First-principles data

formula & symmetry & functional & DOS within ~0.2 eV of E$_{F}$ [states/eV per atom] \\
\hline
WAl$_{2}$ & #139 & r2SCAN+SOC & 0.759 \\